{"compound": "RbHS", "space_group": "P2_1/m, No. 11", "system": "under biaxial strain of -0.75% in the (010) plane", "method": "PBEsol", "volume [Å3/atom]": 25.3}
{"compound": "MgPdF6", "space_group": "Fm-3m, No. 225", "method": "r2SCAN", "enthalpy of formation [eV/atom]": -2.32}
{"compound": "Ti2CuSn", "space_group": "P4/mmm, No. 123", "method": "optPBE-vdW", "remark": "without LO-TO splitting", "maximum zone-center phonon frequency (no LO-TO splitting) [cm⁻¹]": 283}
{"compound": "Sb2GaN2As", "space_group": "P3m1, No. 156", "method": "r2SCAN", "remark": "doubtful", "hole eff. mass (directional harmonic avg.) [mₑ]": 0.430}
{"compound": "Ge4SSe2Te", "space_group": "R3m, No. 160", "method": "PET-MAD-S 1.6 (machine-learned potential)", "Voigt–Reuss–Hill shear modulus [GPa]": 22.30, "VRH Young's modulus [GPa]": 54.19, "C11 [GPa]": 84.60, "C12 [GPa]": 23.79, "C13 [GPa]": 23.20, "C33 [GPa]": 26.30}
{"compound": "LaNiAl4Ge2", "space_group": "R-3m, No. 166", "method": "SevenNet-l3i5 (machine-learned potential)", "lowest zone-center optical phonon frequency (negative if imaginary) [cm⁻¹]": 63.72}
{"compound": "BaPdZnIn", "space_group": "R3m, No. 160", "method": "PBEsol", "lowest zone-center optical phonon frequency (negative if imaginary) [cm⁻¹]": 60.79}
{"compound": "ZnHgTi2O6", "space_group": "R3, No. 146", "method": "r2SCAN", "volume [Å3/atom]": 11.2}